{"compound": "CuCoBr4", "space_group": "I-4", "method": "r2SCAN+U+rVV10 shifted to the HSE06 gap", "refractive index extrapolated to infinite wavelength": 2.05, "optical dielectric constant": 4.21, "real refractive index (589 nm)": 2.35, "optical birefringence (λ → ∞)": 0.192, "optical anisotropy Δn (589 nm)": 0.356, "photon energy at which the direct absorption coefficient reaches 1 μm⁻¹ [eV]": 1.93}
{"compound": "O2SSc2", "space_group": "P63/mmc, #194", "method": "r2SCAN shifted to the HSE06 gap", "refractive index extrapolated to infinite wavelength": 2.36, "optical dielectric constant": 5.55, "real refractive index (589 nm)": 2.45, "optical birefringence (λ → ∞)": 0.034, "optical anisotropy Δn (589 nm)": 0.034, "Abbe number Vd": 19}
{"compound": "AsLiO2", "space_group": "P21/c, #14", "method": "r2SCAN+rVV10 shifted to the HSE06 gap", "refractive index extrapolated to infinite wavelength": 1.83, "optical dielectric constant": 3.36, "real refractive index (589 nm)": 1.87, "optical birefringence (λ → ∞)": 0.088, "optical anisotropy Δn (589 nm)": 0.098, "Abbe number Vd": 31}
{"compound": "F11GaTa2", "space_group": "Ibam, #72", "method": "r2SCAN shifted to the HSE06 gap", "refractive index extrapolated to infinite wavelength": 1.57, "optical dielectric constant": 2.45, "real refractive index (589 nm)": 1.59, "optical birefringence (λ → ∞)": 0.048, "optical anisotropy Δn (589 nm)": 0.053, "Abbe number Vd": 35}
{"compound": "Na6ZnBr8", "space_group": "Fm-3m", "method": "r2SCAN+rVV10 shifted to the HSE06 gap", "refractive index extrapolated to infinite wavelength": 1.73, "optical dielectric constant": 2.98, "real refractive index (589 nm)": 1.76, "Abbe number Vd": 34, "photon energy at which the direct absorption coefficient reaches 1 μm⁻¹ [eV]": 4.84, "theoretical blueshift of the absorption onset from the bandgap [eV]": 0.09}
{"compound": "Ca2Cl8PbSr", "space_group": "P2/m, #10", "method": "r2SCAN shifted to the HSE06 gap with spin–orbit coupling", "refractive index extrapolated to infinite wavelength": 1.77, "optical dielectric constant": 3.12, "real refractive index (589 nm)": 1.80, "optical birefringence (λ → ∞)": 0.032, "optical anisotropy Δn (589 nm)": 0.034, "Abbe number Vd": 28}
{"compound": "C10H9NO", "space_group": "P21", "method": "r2SCAN+rVV10 shifted to the HSE06 gap", "refractive index extrapolated to infinite wavelength": 1.76, "optical dielectric constant": 3.12, "real refractive index (589 nm)": 1.81, "optical birefringence (λ → ∞)": 0.273, "optical anisotropy Δn (589 nm)": 0.318, "Abbe number Vd": 22}
{"compound": "AsCuS2", "space_group": "R-3, #148", "method": "r2SCAN shifted to the HSE06 gap", "refractive index extrapolated to infinite wavelength": 2.78, "optical dielectric constant": 7.71, "real refractive index (589 nm)": 3.14, "optical birefringence (λ → ∞)": 0.420, "optical anisotropy Δn (589 nm)": 0.627, "photon energy at which the direct absorption coefficient reaches 1 μm⁻¹ [eV]": 2.03}
{"compound": "Ca3Hf4O12Sr", "space_group": "Pm, #6", "method": "r2SCAN shifted to the HSE06 gap", "refractive index extrapolated to infinite wavelength": 1.96, "optical dielectric constant": 3.82, "real refractive index (589 nm)": 1.99, "optical birefringence (λ → ∞)": 0.015, "optical anisotropy Δn (589 nm)": 0.016, "Abbe number Vd": 45}
{"compound": "TlFeCrF6", "space_group": "Cc", "method": "r2SCAN+U shifted to the HSE06 gap", "refractive index extrapolated to infinite wavelength": 1.60, "optical dielectric constant": 2.55, "real refractive index (589 nm)": 1.62, "optical birefringence (λ → ∞)": 0.007, "optical anisotropy Δn (589 nm)": 0.008, "Abbe number Vd": 37}
{"compound": "BaSr3S4", "space_group": "Cmmm", "method": "r2SCAN+rVV10 shifted to the HSE06 gap", "refractive index extrapolated to infinite wavelength": 2.09, "optical dielectric constant": 4.35, "real refractive index (589 nm)": 2.17, "optical birefringence (λ → ∞)": 0.002, "optical anisotropy Δn (589 nm)": 0.002, "Abbe number Vd": 17}
{"compound": "AtHgTl", "space_group": "P4/nmm, #129", "method": "r2SCAN shifted to the HSE06 gap with spin–orbit coupling", "refractive index extrapolated to infinite wavelength": 3.59, "optical dielectric constant": 12.9, "real refractive index (589 nm)": 4.42, "optical birefringence (λ → ∞)": 0.028, "optical anisotropy Δn (589 nm)": 0.162, "photon energy at which the direct absorption coefficient reaches 1 μm⁻¹ [eV]": 1.32}
{"compound": "Li3PaSe6Sr2", "space_group": "C2/m, #12", "method": "r2SCAN+rVV10 shifted to the HSE06 gap", "refractive index extrapolated to infinite wavelength": 2.33, "optical dielectric constant": 5.41, "real refractive index (589 nm)": 2.49, "optical birefringence (λ → ∞)": 0.007, "optical anisotropy Δn (589 nm)": 0.015, "photon energy at which the direct absorption coefficient reaches 1 μm⁻¹ [eV]": 2.92}
{"compound": "Co2CrO5", "space_group": "C2/c, #15", "method": "r2SCAN+U shifted to the HSE06 gap", "refractive index extrapolated to infinite wavelength": 2.99, "optical dielectric constant": 8.91, "real refractive index (589 nm)": 3.11, "optical birefringence (λ → ∞)": 0.779, "optical anisotropy Δn (589 nm)": 1.276, "photon energy at which the direct absorption coefficient reaches 1 μm⁻¹ [eV]": 1.53}
{"compound": "BrClHg", "space_group": "P21/m, #11", "method": "r2SCAN+rVV10 shifted to the HSE06 gap", "refractive index extrapolated to infinite wavelength": 2.00, "optical dielectric constant": 4.00, "real refractive index (589 nm)": 2.06, "optical birefringence (λ → ∞)": 0.332, "optical anisotropy Δn (589 nm)": 0.368, "Abbe number Vd": 22}
{"compound": "H6LiSr2Tc", "space_group": "P-3m1, #164", "method": "r2SCAN shifted to the HSE06 gap", "refractive index extrapolated to infinite wavelength": 2.17, "optical dielectric constant": 4.73, "real refractive index (589 nm)": 2.29, "optical birefringence (λ → ∞)": 0.080, "optical anisotropy Δn (589 nm)": 0.098, "Abbe number Vd": 12}